Simulation summary

compound	symmetry	method	theoretical band gap [eV]
ordered Hf0.375Zr0.5Ti0.125O2	I-4m2	HSE06	5.27